Computed values

| Formula | System | Theory | Remark | Result |
|---|---|---|---|---|
| 2H-MoSe2 (P63/mmc) substitutionally doped with carbon to 6.7×10²⁰ cm⁻³ (2.08% of the selenium sites) | bulk layered structure, periodically repeated neutral impurities, r2SCAN+rVV10 lattice of the pure host, spin-orbit coupling not included | TASK on r2SCAN+rVV10 geometries | not checked against measurements | Ev(doped) − Ev(undoped) for the lowest sublevel of the split edge -0.142 eV; lowest-sublevel spectral weight of the split valence band edge Ev 80 %; ΔE on doping of the 2nd-lowest split VBM level 0.696 eV; SW of the 2nd-lowest VBM sublevel 15 % |
| 2H-MoSe2 (P63/mmc) with Ru on 4.17% of the Mo sites (6.7×10²⁰ cm⁻³) | bulk layered crystal, periodic array of neutral dopants, at the undoped r2SCAN+rVV10 lattice, site symmetry mm2, no spin-orbit coupling | HSE06 on r2SCAN+rVV10 geometries | not checked against measurements; another form is close in energy, and other methods may prefer it; the conduction band edge is ill-defined | fourth-lowest split CBM level, shift on doping 0.084 eV; share of the conduction band edge spectral weight carried by its fourth-lowest sublevel 8 %; shift on doping of the fifth-lowest level into which the conduction band edge splits 0.289 eV; spectral weight of the fifth-lowest level into which the conduction band edge splits 7 % |